DFT results

formula; space group; theory; result
V₂TiTe₆; P1̄; r²SCAN+rVV10; "shortest V–Te distance 2.64 Å; shortest Ti–Te distance 2.73 Å"
Sm₂LaTl₃Te₆; C2/m; r²SCAN+rVV10; "shortest Sm–Te distance 3.14 Å; shortest La–Te distance 3.21 Å; shortest Tl–Te distance 3.41 Å"
TlK₂RbBr₄; P2/m; r²SCAN+rVV10; "shortest K–Br distance 3.26 Å; shortest Tl–Br distance 3.34 Å; shortest Rb–Br distance 3.37 Å"
Zn₃Ni₄Sc₂; Cmce; DFT-r2SCAN; "shortest Ni–Zn distance 2.36 Å; shortest Sc–Ni distance 2.66 Å"